Simulation summary

[r2SCAN meta-GGA] defect complex V_O + 2 F near the heterointerface of an amorphous Al₂O₃ film on amorphous InGaZnO₄, in the amorphous Al₂O₃, 1.4 Å away from interface 2 (remark: one site in one model; a nearby site is lower; a lower state of another sort isn't counted; a lower structure may be missing; not checked against measurements): passivation reaction energy (negative if exothermic) exchanging atoms with F2 molecules (Fermi level at mid-gap of amorphous InGaZnO4) = -6.51 eV, passivation reaction energy (negative if exothermic) from 2 HF, releasing H2 (Fermi level at mid-gap of amorphous InGaZnO4) = -0.88 eV
[r2SCAN meta-GGA] InGaZnO₄ (P2/m), H-vacancy pair (Hᵢ–V(In)), ordered Ga/Zn rows, defect charge -2, site: In, nearest neighbors: 6 × O at 2.15–2.21 Å: Bader charge of O (one atom 1.5 Å from the defect's centre) = -1.30 e, Bader charge of O (mean over 4 atoms 2.5 Å from the defect's centre) = -1.29 e, Bader charge of In (mean over 2 atoms 2.9 Å from the defect's centre) = 1.94 e, Bader charge of O (mean over 2 atoms 3.0 Å from the defect's centre) = -1.28 e, Bader charge of Zn (one atom 3.1 Å from the defect's centre) = 1.33 e, Bader charge of In (one atom 3.2 Å from the defect's centre) = 1.94 e
[DFT (PBEsol)] W2 cluster on Cu(100), lowest-energy isomer identified, without surface reaction (remark: the same calculation in r2SCAN+rVV10 missed its lab check): binding energy per atom against isolated adatoms (positive if bound) = 1.79 eV, energy to detach one atom as an isolated adatom = 3.58 eV, energy per atom relative to the bulk metal = 3.20 eV, binding energy per atom against free atoms (positive if bound) = 5.94 eV
[PBEsol (partly with r²SCAN force constants) + T-matrix and Boltzmann transport] cubic In₂O₃, C atom occupying an O lattice site, q = +4, C relaxed into a vacancy–C_i-like complex, phonon–electron scattering omitted, n_def = 1 × 10^20 cm^-3 (remark: the same calculation in r2SCAN missed its lab check on dopants that give free carriers; the defect's scattering is probably a little low; the change in the bonds probably reaches beyond the atoms calculated; rough, as an atom is too loosely held to be harmonic): lattice thermal conductivity at 300 K (with only the defect's force-constant change) = 8.28 W/(m K)
[LAK + Boltzmann transport with a constant mean free path] Ca2Ni12As7 (P-6), r2SCAN structure (remark: the same calculation in r2SCAN missed its lab check; the mean Hall coefficient's sign depends on the scattering that is assumed; so anisotropic that a polycrystal's value can lie far from the mean): ordinary weak-field Hall coefficient at 295 K (negative if electron-like) (field along a) = 0.372 ×10⁻¹⁰ m³/C, ordinary weak-field Hall coefficient at 295 K (negative if electron-like) (field along c) = -2.01 ×10⁻¹⁰ m³/C, ordinary weak-field Hall coefficient at 295 K (negative if electron-like) (averaged over directions) = -0.422 ×10⁻¹⁰ m³/C
[rev-vdW-DF2//r²SCAN+rVV10] dicobalt hexacarbonyl tert-butylacetylene adsorbed on α-cristobalite SiO2(101) with 2.4 OSiMe3 and 2.4 OH per nm², molecular adsorbate, areal density 0.61 nm⁻² (remark: not checked against measurements; one of several forms of this termination): adsorption energy (negative if bound) = -0.55 eV
[RPBE//rev-vdW-DF2] reaction Mo(N(CH3)2)N* + H* → MoN* + HN(CH3)2* on Mo/N-terminated β-Mo2N(001) (remark: the saddle is only one stage's, and another may be higher; DFT didn't follow the whole path): activation barrier from the separately adsorbed reactants = 1.71 eV
[r2SCAN meta-GGA] Ga dangling bond (backed by two As and one O) with added H near the interface of Al2O3 on Ga-terminated GaAs(001), site in GaAs, distance to interface 2 = 0.5 Å, lower (001) face terminated by cations, next to Al₂O₃ (remark: one site in one model; this method missed its lab check): Ga-H bond length (charge state 0) = 1.554 Å, harmonic Ga-H stretch wavenumber (charge state 0) = 1953 cm-1, anharmonic Ga-H stretch wavenumber (charge state 0) = 1894 cm-1, harmonic Ga-D stretch wavenumber (charge state 0) = 1391 cm-1, anharmonic Ga-D stretch wavenumber (charge state 0) = 1361 cm-1
[ωB97M(2)//PBE0-D3(BJ)] gas-phase reaction IrCp(CO)(PF3) → IrCp(CO) + PF3 (remark: not checked against measurements; a ground state's spin is unsure): bond dissociation enthalpy at 298 K = 304.7 kJ/mol
[r²SCAN+rVV10] clean Si(001)-2×1 with a single Sn atom at the nearest non-bonded equivalent surface site, reaction BH3(g) → BH2* + H* (dissociative adsorption) at the two atoms of one dimer (bare Si and bare Si), cell cross-section 2.36 nm² parallel to the surface (remark: not checked against measurements): adsorption energy before reaction (negative if bound) = -2.16 eV, reaction energy (from the separated reactants to the product) = -2.09 eV
[optB88-vdW//rev-vdW-DF2] reaction Al(CH3CH(CH2)CH3)(Cp)* → Al(Cp)* + CH3CH(CH2)CH3* on Al-terminated RuAl(100) (remark: this method puts whole depositions too far uphill): reaction energy (each species adsorbed separately) = 0.40 eV
[CCSD(T)//ωB97X-D3(BJ)] gas-phase dissociation Hacac → CH3C(O)CHC(CH2)OH + H, parent molecule: acetylacetone (enol) (remark: not checked against measurements): bond dissociation energy at 0 K = 3.90 eV